Calculated properties

formula & symmetry & functional & G-modulus [GPa] & Young modulus [GPa] & Poisson's ratio (μ) & crystal density [g/cm³] & bulk modulus [GPa] & universal anisotropy index (5G_V/G$_{R}$ + K$_{V}$/K$_{R}$ − 6) \\
\hline
La2NiPt4Si3 & P-4m2 & r²SCAN & 36.8 & 102 & 0.39 & 11 & 151 & 1.5 \\
Ti$_{2}$AsSe$_{2}$ & R$\bar{3}$m & r2SCAN+rVV10 & 31.2 & 77.7 & 0.25 & 5.43 & 45.5 & 2.1 \\